Q: What does rev-vdW-DF2 give for the reaction ZrCpCl2* → ZrCpCl* + Cl* on Al-terminated D023-ZrAl3(110)?
A: The Zr-Cl separation at the saddle point for the dissociating bond is 3.45 Å, the absolute value of the transition-state imaginary frequency, frozen slab is 79 cm-1, the net Bader charge on the adsorbate in the activated complex is -0.76 e and the ΔZPE‡ (forward) is -0.02 eV.

Task: estimate the r2SCAN on HSE06 geometries result for the N–Al complex (NO–AlZr) in monoclinic O2Zr (space group P21/c) (charge -1, spin 1/2, on the O site with 3 Zr at a mean 2.09 Å, about C1 symmetry, nucleus: O with 4 Zr at 2.13 to 2.31 Å, 3.07 Å from the atom with the most spin) (remark: this charge is never the stable one).
Answer: ¹⁷O C_Q -0.73 MHz and Voronoi spin population of the atom 0.013 electrons

Q: What does HISS give for substitutional Sc on an Al site near the amorphous Al2O3/amorphous InGaZnO4 interface (z = 0.5 Å into a-Al2O3 (z = 0 at interface 2), bonding neighbors: 4 O) (remark: one site in one model; shallow levels aren't counted)?
A: The charge state stable throughout the band gap of amorphous InGaZnO4 is 0.00 e.

Task: estimate the HISS result for the F–Pt complex (F_i–Pt_Si) in Si (net spin moment: 1 μB for charge 0, 0 μB for charge -1, metastable defect configuration for charge -1) (remark: this method missed its lab check).
Answer: E(0/−1) - E_VBM 1.18 eV and E_CBM - E(0/−1) 0.24 eV

Q: What does LAK on r2SCAN geometries give for an O atom (neighbours Ga at 1.87 Å (which has 4 O), Zn at 1.90 Å (4 O), Zn at 2.03 Å (4 O); 3.64 Å from the defect) at an O vacancy (charge 0; the missing O was bonded to 1 Ga and 2 Zn; nearest metals Zn at 1.3 Å, Ga at 1.6 Å, Zn at 2.2 Å, Zn at 3.4 Å and Ga at 3.4 Å) in amorphous Ga-Zn oxide (Ga:Zn = 1:2) (remark: such values missed their lab check; a learned potential made the glass)?
A: The ¹⁷O C_Q is 4.14 MHz and the quadrupolar asymmetry is 0.50.

Q: What does ωB97M-V/SMD//B3LYP-D4 give for the cleavage of the Si–O bond by aqueous OH⁻ in the Si(OH)2F-OSiH3 cluster model of SiO2 (explicit solvation by 4 further H2O, 1 mol dm⁻³ etchant, by an associative mechanism) (remark: this method missed its lab check; the change with temperature is unreliable)?
A: The maximum Gibbs energy rise from the reactants or any minimum to a later transition state at 80 °C is 62.1 kJ/mol and the log10 of the Eyring rate constant per bond (s⁻¹) at 80 °C and 1 M etchant is 3.7.

Task: estimate the optB88-vdW//rev-vdW-DF2 result for the dissociation of SiH3CH3* into CH3* and SiH3* on the Si-terminated NiSi2(111) slab precovered by PF3 at 1.7 per nm² (periodic surface cell of 1.15 square nanometres) (remark: the same calculation in rev-vdW-DF2 missed its lab check on clean surfaces' barriers; an adsorbed state may be short-lived).
Answer: reverse activation barrier from the separately adsorbed products 2.60 eV

Q: What does DFT (r2SCAN) give for an Ag-on-Zn substitution (AgZn) in zinc-blende SZn (space group F-43m) (total magnetic moment 1 μB for q = 0 and 0 μB for q = -1) (remark: this method missed its lab check)?
A: The E(0/−1) - E_VBM is 0.40 eV and the E_CBM - E(0/−1) is 2.31 eV.
As measured, SZn (phase not stated) has a defect level above the valence band of 0.7 eV (for Ag, singly charged activator (acceptor), optical).